Simulation summary

ring opening of adsorbed cyclo[CCH(O)CH$_2$CH$_2$CCHCHCH] to CCHCHCHCCH$_2$CH$_2$CHO* on Rh(111) was studied in harmonic transition-state theory on rev-vdW-DF2 (remark: this method missed its lab check on barriers), where its log10 of the forward rate constant in s⁻¹ (200 °C) equals 5.7, its log10 of the forward rate constant in s⁻¹ (300 °C) equals 7.1, its log10 of the forward rate constant in s⁻¹ (400 °C) equals 8.1 and its log10 of the backward rate constant in s⁻¹ (300 °C) equals 5.9.
the splitting of surface-bound OH into adsorbed hydrogen and oxygen atoms on Al/Rh-terminated RhAl(110) was studied in harmonic transition-state theory on rev-vdW-DF2 (remark: this method missed its lab check on barriers), where its log10 of the forward rate constant in s⁻¹ (200 °C) equals 5.5, its log10 of the forward rate constant in s⁻¹ (300 °C) equals 6.8, its log10 of the forward rate constant in s⁻¹ (400 °C) equals 7.7 and its log10 of the backward rate constant in s⁻¹ (300 °C, per site at unit coverages) equals 2.8.